## Pb2HgO2Cl2 in C2/m, sheet, 1 layer
hybrid DFT (HSE06) results
theoretical band gap: 4.09 eV

## KTlCu<sub>2</sub>Cl<sub>4</sub>(010) surface in I222, 11.0 Å slab
DFT-PBEsol results
theoretical band gap: 2.77 eV

## IrAg<sub>2</sub>Zn<sub>8</sub>(010) surface in Immm, 10.1 Å slab
HISS results
theoretical band gap: 0.00 eV

## SmTl in Pm-3m
DFT (r2SCAN) results
theoretical band gap: 0.00 eV